DFT results

| compound | case | theory | remark | electric dipole moment of one repeat length of step (positive for work function change ΔΦ < 0) [D] |
|---|---|---|---|---|
| MoSi<sub>2</sub> (molybdenum disilicide) | surface step with line direction [1-10] on the (110) plane, C11b structure, unreconstructed, one layer high, from the vicinal (3 3 -2) surface with terraces 11.7 Å wide, third lowest-energy edge termination in PBEsol at midway chemical potentials, whose least coordinated atom is Mo with 5 neighbours, with 1 fewer Si atom per period than the crystal and its terraces would have | r2SCAN+rVV10 on rescaled PBEsol geometries | run without spin, though a magnetic state lies lower; such dipoles came out smaller than the few measured ones | 0.521 |